Compound & Symmetry & Case & Functional & Volume [Å³/atom] \\
\hline
In2Ga2AlN5 & C2221 & +1% uniaxial strain along [010] & PBE & 13 \\
Ge$_3$N$_8$Sn$_3$ & R3 & - & SevenNet-0 (machine-learned potential) & 14 \\